formula & symmetry & case & theory & remark & highest Γ-point phonon frequency [cm^-1] \\
\hline
MgZnSSe & No. 160 & +2% biaxial strain parallel to (10-10), zero out-of-plane strain & DFT (PBEsol) & without LO-TO splitting & 324 \\
Mg5Lu & No. 123 & - & DFT (PBEsol) & without LO-TO splitting & 250 \\
Sn3HgSTe3 & R3m & - & MACE-MPA-0 (machine-learned potential) & without LO-TO splitting & 153 \\
MgB2GeO6 & R-3 & - & DFT (PBEsol) & without LO-TO splitting & 1232 \\